Q: What does rMS-RPBEl give for VTl2F4 (space group I4/mmm) (+0.8% biaxial strain in the (001) plane)?
A: The net magnetic moment μ is 0.43 μB/atom.

Q: What does optB88-vdW give for LaPdGa2Si (lanthanum palladium gallium silicide) (space group Imm2)?
A: The ΔE_f is -0.67 eV/atom.

Q: What does r2SCAN meta-GGA give for ordered Ta0.5Nb0.5VC (space group P3m1)?
A: The ρ_0 × λ (∥ c) is 23.67 10⁻¹⁶ Ω m².

Task: estimate the r2SCAN meta-GGA result for PbTi2O5 (lead titanium oxide) (space group Pmmn) (at 1.5 GPa).
Answer: theoretical electronic band gap 2.52 eV

Q: What does r2SCAN meta-GGA give for ordered Mg0.5Hg0.5MoN2 (space group P-3m1)?
A: The crystal density is 8.353 g/cm3, the mean NN distance is 2.189 Å, the lattice constant a is 2.918 Å, the lattice constant c is 12.75 Å and the mean distance d_avg of the 6 nearest atoms from the Hg site is 2.918 Å.

Task: estimate the DFT-LDA result for C2INO (space group P-1) (at 8 GPa) (remark: doubtful: it relaxed to a cell whose proportions differ from the given one's by over 8%).
Answer: lowest zone-centre optic mode frequency (negative when imaginary) 52.82 cm^-1

Q: What does r²SCAN+SOC give for Zr4Ag (space group I4/mmm)?
A: The ΔE_f is -0.04 eV/atom.

Task: estimate the HSE06 hybrid DFT result for Ba2ReH7 (barium rhenium hydride) (space group Cm).
Answer: theoretical minimum direct band gap 2.668 eV

Q: What does DFT (PBEsol) give for zinc blende Si0.5Ge0.5 (space group F-43m) (at 4.5 GPa)?
A: The average volume per atom is 20.2 Å³ per atom.

Q: What does DFT (PBEsol) give for the Pd-Ni-Ag-Sn compound PdNi2AgSn2 (space group Cmmm) (biaxially strained by +2.4% in the (100) plane, cell otherwise fixed)?
A: The lowest zone-centre optic mode frequency (negative when imaginary) is 34.64 cm^-1.

Measurements on unstrained BiFeO3 (rhombohedral R3c) find a highest zone-centre phonon of 525 cm⁻¹ (bulk sample, E mode, Raman spectroscopy).
Task: estimate the r2SCAN meta-GGA result for rhombohedral BiFeO3 (space group R3c) (+1% biaxial strain in the (10-10) plane) (remark: without LO-TO splitting).
Answer: highest Γ-point phonon frequency 627 cm^-1

Q: What does r²SCAN+D3(BJ) give for Ba2In2O5 (space group I-42m)?
A: The harmonic average of the effective mass of holes over crystal directions is 2.006 m_0.